Computed values

Compound, Case, Functional, Remark, Result
RuCl4* + SiH3* → RuCl3* + SiH3Cl* on Ru(0001), -, harmonic transition-state theory on r2SCAN+rVV10//rev-vdW-DF2, "the same calculation in rev-vdW-DF2 missed its lab check on barriers; only an estimate, as no saddle converged; a reactant or product has no intact minimum; further bonds break past the saddle", "lg(k_f/s⁻¹) at 200 °C, site-normalised, unit coverages -3.2; lg(k_f/s⁻¹) at 300 °C, site-normalised, unit coverages -0.4; lg(k_f/s⁻¹) at 400 °C, site-normalised, unit coverages 1.7"
the reaction HCOOH* + F* → HCOO* + HF* on Mo(110), -, harmonic transition-state theory on optB88-vdW//rev-vdW-DF2, the same calculation in rev-vdW-DF2 missed its lab check on barriers, "lg(k_f/s⁻¹) at 200 °C, site-normalised, unit coverages 8.3; lg(k_f/s⁻¹) at 300 °C, site-normalised, unit coverages 9.5; lg(k_f/s⁻¹) at 400 °C, site-normalised, unit coverages 10.3; log10 of the backward rate constant in site⁻¹ s⁻¹ at 300 °C and unit coverages 13.1"
the reaction SiH2OCH(CH2N(CH3)2)(CH3)* → dmap* + SiH2* on Cu(111), dmap: 1-dimethylamino-2-propoxide, harmonic transition-state theory on r2SCAN+rVV10//rev-vdW-DF2, the same calculation in rev-vdW-DF2 missed its lab check on barriers, log10 k_f(200 °C) in s⁻¹ 2.1; log10 k_f(300 °C) in s⁻¹ 3.9; log10 k_f(400 °C) in s⁻¹ 5.2; log10 of the backward rate constant in site⁻¹ s⁻¹ at 300 °C and unit coverages 7.7
bond scission in Mo(HI)(NH)I3* to give Mo(NH)I3* and HI* on a β-Mo2N(001) slab terminated by Mo and N atoms, -, harmonic transition-state theory on r2SCAN+rVV10//rev-vdW-DF2, "the same calculation in rev-vdW-DF2 missed its lab check on barriers; the program warned about an electronic state; only an estimate, as no saddle converged", log10 k_f(200 °C) in s⁻¹ 9.5; log10 k_f(300 °C) in s⁻¹ 10.0; log10 k_f(400 °C) in s⁻¹ 10.3; log10 of the backward rate constant in site⁻¹ s⁻¹ at 300 °C and unit coverages 6.6
bond scission of adsorbed SiClCH3 that gives SiCH3* and Cl* on cobalt (0001), -, harmonic transition-state theory on optB88-vdW//rev-vdW-DF2, the same calculation in rev-vdW-DF2 missed its lab check on barriers, log10 k_f(200 °C) in s⁻¹ 11.6; log10 k_f(300 °C) in s⁻¹ 11.7; log10 k_f(400 °C) in s⁻¹ 11.8; log10 of the backward rate constant in site⁻¹ s⁻¹ at 300 °C and unit coverages 7.5
the reaction ScCp2Cl* + Al(N(CH3)2)2* → ScCp2* + Al(N(CH3)2)2Cl* on Al/Sc-terminated Al3Sc(111), -, harmonic transition-state theory on optB88-vdW//rev-vdW-DF2, the same calculation in rev-vdW-DF2 missed its lab check on barriers, "lg(k_f/s⁻¹) at 200 °C, site-normalised, unit coverages 6.5; lg(k_f/s⁻¹) at 300 °C, site-normalised, unit coverages 7.4; lg(k_f/s⁻¹) at 400 °C, site-normalised, unit coverages 8.0; log10 of the backward rate constant in site⁻¹ s⁻¹ at 300 °C and unit coverages 9.2"
bond scission of adsorbed Ir(CH2CHCH2) that gives Ir(CH2CCH2)* and H* on iridium (211), -, harmonic transition-state theory on rev-vdW-DF2, this method missed its lab check on barriers, log10 k_f(200 °C) in s⁻¹ 7.0; log10 k_f(300 °C) in s⁻¹ 8.0; log10 k_f(400 °C) in s⁻¹ 8.8; log10 of the backward rate constant in site⁻¹ s⁻¹ at 300 °C and unit coverages 5.2
Al(N(CH3)2)2Cl* → Al(N(CH3)2)Cl* + N(CH3)2* on the Al-terminated γ-TiAl(110) surface, -, harmonic transition-state theory on r2SCAN+rVV10//rev-vdW-DF2, the same calculation in rev-vdW-DF2 missed its lab check on barriers; the slab's lower magnetic state isn't used, log10 k_f(200 °C) in s⁻¹ 4.0; log10 k_f(300 °C) in s⁻¹ 5.7; log10 k_f(400 °C) in s⁻¹ 6.8; log10 of the backward rate constant in site⁻¹ s⁻¹ at 300 °C and unit coverages 6.2; base-10 logarithm of the reactive sticking coefficient at 300 °C 0.0
reaction Ta(CH3O)* + H* → Ta* + CH3OH* on N-terminated ε-TaN(10-11), -, harmonic transition-state theory on rev-vdW-DF2, "this method missed its lab check on barriers; only an estimate, as no saddle converged", "lg(k_f/s⁻¹) at 200 °C, site-normalised, unit coverages -21.9; lg(k_f/s⁻¹) at 300 °C, site-normalised, unit coverages -16.0; lg(k_f/s⁻¹) at 400 °C, site-normalised, unit coverages -11.8; log10 of the backward rate constant in site⁻¹ s⁻¹ at 300 °C and unit coverages 5.6"
dissociation of Si2H6* into SiH3SiH2* and H* on Si-terminated hexagonal MoSi2(10-11), -, harmonic transition-state theory on r2SCAN+rVV10//rev-vdW-DF2, the same calculation in rev-vdW-DF2 missed its lab check on barriers; the saddle is mainly another motion than the bond's breaking, log10 k_f(200 °C) in s⁻¹ 9.6; log10 k_f(300 °C) in s⁻¹ 10.0; log10 k_f(400 °C) in s⁻¹ 10.3; base-10 logarithm of the reactive sticking coefficient at 300 °C -2.0
reaction Al(CH3CH(CH2)CH3)2(Me-amd)* → Al(CH3CH(CH2)CH3)(Me-amd)* + CH3CH(CH2)CH3* on Al-terminated θ-CuAl2(001), "Me-amd: N,N'-dimethylacetamidinate", harmonic transition-state theory on optB88-vdW//rev-vdW-DF2, the same calculation in rev-vdW-DF2 missed its lab check on barriers, log10 k_f(200 °C) in s⁻¹ 3.6; log10 k_f(300 °C) in s⁻¹ 5.1; log10 k_f(400 °C) in s⁻¹ 6.1; log10 of the backward rate constant in site⁻¹ s⁻¹ at 300 °C and unit coverages 3.2; base-10 logarithm of the reactive sticking coefficient at 300 °C 0.0
CH3CH(a) → CH3(a) + CH(a) on the rhodium (211) surface, -, harmonic transition-state theory on optB88-vdW//rev-vdW-DF2, the same calculation in rev-vdW-DF2 missed its lab check on barriers, log10 k_f(200 °C) in s⁻¹ 2.4; log10 k_f(300 °C) in s⁻¹ 4.2; log10 k_f(400 °C) in s⁻¹ 5.5; log10 of the backward rate constant in site⁻¹ s⁻¹ at 300 °C and unit coverages 1.5
RuF3* ⟶ RuF2* + F* dissociation on the mixed Ru/Si-terminated (110) facet of RuSi (CsCl type), -, harmonic transition-state theory on optB88-vdW//rev-vdW-DF2, the same calculation in rev-vdW-DF2 missed its lab check on barriers, log10 k_f(200 °C) in s⁻¹ 11.1; log10 k_f(300 °C) in s⁻¹ 11.5; log10 k_f(400 °C) in s⁻¹ 11.8; log10 of the backward rate constant in site⁻¹ s⁻¹ at 300 °C and unit coverages 6.3
Al–ligand bond scission in adsorbed Al(N(CH3)2)3Cl yielding surface-bound Al(N(CH3)2)2Cl and N(CH3)2 fragments on Al/Co-terminated CoAl(110), -, harmonic transition-state theory on optB88-vdW//rev-vdW-DF2, the same calculation in rev-vdW-DF2 missed its lab check on barriers; the program warned about an electronic state, log10 k_f(200 °C) in s⁻¹ 7.1; log10 k_f(300 °C) in s⁻¹ 8.0; log10 k_f(400 °C) in s⁻¹ 8.6; log10 of the backward rate constant in site⁻¹ s⁻¹ at 300 °C and unit coverages 0.9
elementary step COH* + * → CO* + H* on Mo3Si(110) with Si termination, -, harmonic transition-state theory on RPBE//rev-vdW-DF2, -, log10 k_f(200 °C) in s⁻¹ 9.6; log10 k_f(300 °C) in s⁻¹ 10.1; log10 k_f(400 °C) in s⁻¹ 10.5; log10 of the backward rate constant in site⁻¹ s⁻¹ at 300 °C and unit coverages -0.4
reaction Al(Me-amd)* → Al* + Me-amd* on Al/Ni-terminated NiAl(110), "Me-amd: N,N'-dimethylacetamidinate", harmonic transition-state theory on rev-vdW-DF2, this method missed its lab check on barriers; the saddle has no imaginary mode on a rigid slab; DFT didn't follow the whole path, log10 k_f(200 °C) in s⁻¹ -2.4; log10 k_f(300 °C) in s⁻¹ -0.2; log10 k_f(400 °C) in s⁻¹ 1.4; log10 of the backward rate constant in site⁻¹ s⁻¹ at 300 °C and unit coverages 10.5
step in which adsorbed H2O and adsorbed Cl react to give adsorbed HCl and adsorbed OH on Ni/Si-terminated NiSi(111), -, harmonic transition-state theory on RPBE//rev-vdW-DF2, -, "lg(k_f/s⁻¹) at 200 °C, site-normalised, unit coverages 8.5; lg(k_f/s⁻¹) at 300 °C, site-normalised, unit coverages 9.1; lg(k_f/s⁻¹) at 400 °C, site-normalised, unit coverages 9.6; log10 of the backward rate constant in site⁻¹ s⁻¹ at 300 °C and unit coverages 10.6"
step in which adsorbed TiCl2 and adsorbed H react to give adsorbed TiCl and adsorbed HCl on N/Ti-terminated TiN(100), -, harmonic transition-state theory on optB88-vdW//rev-vdW-DF2, "the same calculation in rev-vdW-DF2 missed its lab check on barriers; the saddle is only one stage's, and another may be higher; freeing the products takes more than this barrier; DFT didn't follow the whole path; a reactant or product has no intact minimum", "lg(k_f/s⁻¹) at 200 °C, site-normalised, unit coverages -16.0; lg(k_f/s⁻¹) at 300 °C, site-normalised, unit coverages -10.6; lg(k_f/s⁻¹) at 400 °C, site-normalised, unit coverages -6.9"
CCCC* → 2 C2* on Si-terminated CoSi2(111), -, harmonic transition-state theory on r2SCAN+rVV10//rev-vdW-DF2, the same calculation in rev-vdW-DF2 missed its lab check on barriers; the surface itself rearranges, log10 k_f(200 °C) in s⁻¹ 5.1; log10 k_f(300 °C) in s⁻¹ 6.6; log10 k_f(400 °C) in s⁻¹ 7.7; log10 of the backward rate constant in site⁻¹ s⁻¹ at 300 °C and unit coverages 7.7
surface dissociation step CH3NC(CH3)NCH* + * → CH3NC(CH3)NC* + H* on Co/Si-terminated CoSi(100), -, harmonic transition-state theory on r2SCAN+rVV10//rev-vdW-DF2, the same calculation in rev-vdW-DF2 missed its lab check on barriers; the saddle has no imaginary mode on a rigid slab; a much lower path may exist; the slab's lower magnetic state isn't used, log10 k_f(200 °C) in s⁻¹ 2.3; log10 k_f(300 °C) in s⁻¹ 4.1; log10 k_f(400 °C) in s⁻¹ 5.5; log10 of the backward rate constant in site⁻¹ s⁻¹ at 300 °C and unit coverages 7.9
the reaction CH2CC* → CHCC* + H* on Si-terminated TaSi2(10-12), -, harmonic transition-state theory on rev-vdW-DF2, this method missed its lab check on barriers, log10 k_f(200 °C) in s⁻¹ 6.8; log10 k_f(300 °C) in s⁻¹ 7.9; log10 k_f(400 °C) in s⁻¹ 8.7
the reaction cyclo[CH(SiI3)CHCHCHCH]* → cyclo[CH(SiI2)CHCHCHCH]* + I* on Ni-terminated δ-Ni2Si(100) (axes b < a < c), -, harmonic transition-state theory on optB88-vdW//rev-vdW-DF2, the same calculation in rev-vdW-DF2 missed its lab check on barriers, log10 k_f(200 °C) in s⁻¹ 12.0; log10 k_f(300 °C) in s⁻¹ 12.1; log10 k_f(400 °C) in s⁻¹ 12.2; log10 of the backward rate constant in site⁻¹ s⁻¹ at 300 °C and unit coverages -6.6; base-10 logarithm of the reactive sticking coefficient at 300 °C 0.0
SiH4* + Br* → SiH3* + HBr* on Si-terminated C54-TiSi2(111), -, harmonic transition-state theory on r2SCAN+rVV10//rev-vdW-DF2, the same calculation in rev-vdW-DF2 missed its lab check on barriers; a pose with a barely broken bond is lower, "lg(k_f/s⁻¹) at 200 °C, site-normalised, unit coverages 1.8; lg(k_f/s⁻¹) at 300 °C, site-normalised, unit coverages 3.2; lg(k_f/s⁻¹) at 400 °C, site-normalised, unit coverages 4.3"
breakdown of CCC already adsorbed on Al-terminated RuAl(100) into C2* and adsorbed C, -, harmonic transition-state theory on RPBE//rev-vdW-DF2, -, log10 k_f(200 °C) in s⁻¹ -2.2; log10 k_f(300 °C) in s⁻¹ 0.4; log10 k_f(400 °C) in s⁻¹ 2.3; log10 of the backward rate constant in site⁻¹ s⁻¹ at 300 °C and unit coverages 0.8